Simulation summary

formula	system	method	remark	net Bader charge of the tin atom under attack [e]	Bader charge on the leaving O atom [e]
SnO2 in non-crystalline form	reaction Sn-O + HF → Sn-F + H-O of one molecule with one Sn-O bond, at one 2.05 Å bond picked for a low transition state, with the attacked Sn bonded to 5 O, and the leaving O to 3 Sn at angles of 106° and 126° to the bond, before the molecule comes	r2SCAN+rVV10	a learned potential made the glass	2.50	-1.26